In2NBi [P3m1], on the lattice of In2NSb by r²SCAN → density of states within about 0.2 eV of the Fermi level 0.347 states/eV per atom
Cs2RhBr5 [P4/mmm] by GGA-PBEsol (remark: doubtful) → density of states within about 0.2 eV of the Fermi level 1.064 states/eV per atom
AuPd$_2$CuSn$_2$ [P3m1, No. 156] by WC → density of states within about 0.2 eV of the Fermi level 0.336 states/eV per atom
Pt3AgIn2 [P4/mmm] by GGA-PBEsol → density of states within about 0.2 eV of the Fermi level 0.393 states/eV per atom, shear modulus (Hill average) 35.94 GPa, Young's modulus (Hill average) 100.8 GPa, elastic constant C11 193.8 GPa, elastic constant C12 157.7 GPa, elastic constant C13 162.2 GPa
BaAlBr$_6$ [Fm-3m, No. 225], at 6 GPa by GGA-PBEsol → density of states within about 0.2 eV of the Fermi level 0.942 states/eV per atom
MoZr3CN3 [P4/mmm] by LDA → density of states within about 0.2 eV of the Fermi level 0.497 states/eV per atom
La$_2$PdP$_2$ [P6$_3$/mmc, No. 194], at 1.5 GPa by r²SCAN → density of states within about 0.2 eV of the Fermi level 0.240 states/eV per atom
Ti2NiZn5 [I4/mmm], -1% biaxial strain in the (110) plane by GGA-PBEsol → density of states within about 0.2 eV of the Fermi level 0.676 states/eV per atom, energy relative to the unstrained cell 0.950 meV/atom, mean in-plane stress, positive in tension -1.184 GPa
rock-salt YS [Fm-3m, No. 225] by GGA-PBEsol → density of states within about 0.2 eV of the Fermi level 0.440 states/eV per atom, mean Fermi velocity 8.951 10⁵ m/s
Y$_3$Co$_2$Si$_3$ [C2/m, No. 12] by r²SCAN → density of states within about 0.2 eV of the Fermi level 0.534 states/eV per atom
Co7Sn [Fm-3m] by LDA (remark: doubtful) → density of states within about 0.2 eV of the Fermi level 1.466 states/eV per atom
Ni$_5$Au$_2$Sn [I4/mmm, No. 139] by GGA-PBEsol → density of states within about 0.2 eV of the Fermi level 0.943 states/eV per atom, shear modulus (Hill average) 58.55 GPa, Young's modulus (Hill average) 159.6 GPa, elastic constant C11 264.7 GPa, elastic constant C12 138.1 GPa, elastic constant C13 179.7 GPa
PtAg$_3$ [I4/mmm, No. 139], constrained to the PtZn$_3$ lattice by OFR2 → density of states within about 0.2 eV of the Fermi level 0.282 states/eV per atom, mean Fermi velocity 9.529 10⁵ m/s
Cr$_2$N [I4$_1$/amd, No. 141] by MS-B86bl → density of states within about 0.2 eV of the Fermi level 1.052 states/eV per atom, energy relative to the P-31m structure 56.73 meV/atom
HfTiSSe$_2$Te [Pm, No. 6], +4.5% shear deformation between [001] and [010] by r²SCAN+D3(BJ) (remark: doubtful: the cells may differ in a second way, such as a distortion that only some of them made, so their differences needn't come from the stated change) → density of states within about 0.2 eV of the Fermi level 0.076 states/eV per atom, energy relative to the unstrained cell 5.775 meV/atom
Pb$_2$RuTaO$_6$ [P4/mmm, No. 123], at 15 GPa by r²SCAN+SOC → density of states within about 0.2 eV of the Fermi level 0.204 states/eV per atom, largest spin moment on one atom 0.774 μB, largest orbital moment on one atom, in size 0.021 μB
CaMg3La2Pt4 [C222] by GGA-PBEsol → density of states within about 0.2 eV of the Fermi level 0.513 states/eV per atom
TaNbNiAl [F-43m] by GGA-PBEsol → density of states within about 0.2 eV of the Fermi level 1.454 states/eV per atom, mean Fermi velocity 2.135 10⁵ m/s, shear modulus (Hill average) 23.62 GPa, Young's modulus (Hill average) 67.70 GPa, elastic constant C11 195.3 GPa, elastic constant C12 155.2 GPa
Y$_3$Tl [Pm-3m, No. 221] by TPSS → density of states within about 0.2 eV of the Fermi level 1.482 states/eV per atom, mean Fermi velocity 2.324 10⁵ m/s
CaAlBr$_6$ [Fm-3m, No. 225] by AM05 → density of states within about 0.2 eV of the Fermi level 0.924 states/eV per atom
Ti$_2$CoAu [P4/mmm, No. 123] by PBEsol+SOC → density of states within about 0.2 eV of the Fermi level 1.341 states/eV per atom, largest spin moment on one atom 0.708 μB, largest orbital moment on one atom, in size 0.032 μB
Sc$_2$TiLaO$_6$ [R3, No. 146] by GGA-PBEsol → density of states within about 0.2 eV of the Fermi level 0.525 states/eV per atom, spin polarisation near the Fermi level 98.48 %, largest spin moment on one atom 0.696 μB
InAl4N2P3 [I-4m2] by GGA-PBEsol → density of states within about 0.2 eV of the Fermi level 0.100 states/eV per atom
Fe$_6$InGaB [P-6, No. 174], ferromagnetic by HISS → density of states within about 0.2 eV of the Fermi level 0.178 states/eV per atom, spin polarisation near the Fermi level -1.54 %, largest spin moment on one atom 3.040 μB
Sb$_3$Al$_2$P$_4$As [R3m, No. 160] by AM05 → density of states within about 0.2 eV of the Fermi level 0.088 states/eV per atom
Cr3Ge [Pm-3n], -1% uniaxial strain along [111] by LDA → density of states within about 0.2 eV of the Fermi level 0.747 states/eV per atom
Sc$_2$ZrAs$_3$ [I4/mmm, No. 139] by GGA-PBEsol → density of states within about 0.2 eV of the Fermi level 0.294 states/eV per atom
V$_2$MoS$_4$Se$_2$ [P3m1, No. 156] by rev-vdW-DF2 → density of states within about 0.2 eV of the Fermi level 0.489 states/eV per atom, spin polarisation near the Fermi level -38.01 %, largest spin moment on one atom 0.726 μB
V$_7$Ru [Im-3m, No. 229] by GGA-PBEsol → density of states within about 0.2 eV of the Fermi level 1.367 states/eV per atom
B19 VPt, at 10 GPa by mBEEF → density of states within about 0.2 eV of the Fermi level 0.903 states/eV per atom, mean Fermi velocity 3.433 10⁵ m/s
NbWMoS$_6$ [P3m1, No. 156], ε = +3% along [11-20], all other strain components zero by rVV10 → density of states within about 0.2 eV of the Fermi level 0.329 states/eV per atom, energy relative to the unstrained cell 9.780 meV/atom, uniaxial stress, positive in tension 5.322 GPa
SnTe$_2$ [P6$_3$mc, No. 186], under biaxial strain of -1% in the (0001) plane by LDA (VWN) → density of states within about 0.2 eV of the Fermi level 0.529 states/eV per atom